DFT results

Calculations on the reaction MoOCl4* → MoCl4* + O* on Si-terminated hexagonal MoSi2(10-11) with harmonic transition-state theory on optB88-vdW//rev-vdW-DF2 (remark: the same calculation in rev-vdW-DF2 missed its lab check on barriers; the surface itself rearranges; it probably has a faster way to split; only an estimate, as no saddle converged; further bonds break past the saddle) yield a log10 of the backward rate constant in s⁻¹ (300 °C, per site at unit coverages) of 7.1.

Calculations on the reaction ScCl* + H* → Sc* + HCl* on Sc/Si-terminated ScSi(010) (axes c < a < b) with optB88-vdW//rev-vdW-DF2 (remark: the same calculation in rev-vdW-DF2 missed its lab check; the program warned about an electronic state; freeing the products takes more than this barrier; probably too high; only an estimate, as no saddle converged; a reactant or product has no intact minimum) yield an activation barrier from the separately adsorbed reactants of 3.06 eV.

With CCSD(T)//PBE0-D3(BJ), we obtain for the gas-phase reaction RhBr3 + H2 → RhHBr2 + HBr (remark: not checked against measurements; a ground state's spin is unsure) a reaction enthalpy at 298 K of 10.3 kJ/mol.

Calculations on the reaction 3 Al(CH3)3(g) + TiI4(g) → Al3Ti(s) + 5/2 C2H6(g) + 4 CH3I(g) with r²SCAN+rVV10//rev-vdW-DF2 (remark: this method missed its lab check, putting depositions too far uphill) yield an electronic reaction energy of 1.40 eV, a reaction free energy with each gas at 1 bar (200 °C) of 1.08 eV, a reaction free energy with each gas at 1 bar (300 °C) of 0.97 eV and a reaction free energy with each gas at 1 bar (400 °C) of 0.88 eV.